Computed values

According to DFT-r2SCAN, TiFePb2O6 (space group Fm-3m, No. 225) has a magnetic moment of 0.40 μB/atom.
According to AM05, Co2AgCu3 (space group P4/mmm, No. 123) has a magnetic moment of 0.56 μB/atom.
At the DFT-r2SCAN level, L12 TiCo3 (+1.5% (110) biaxial strain) (remark: doubtful) shows a magnetic moment of 0.70 μB/atom.
According to DFT-PBEsol, Sr2LaRuO6 (space group P-1) has a magnetic moment of 0.30 μB/atom.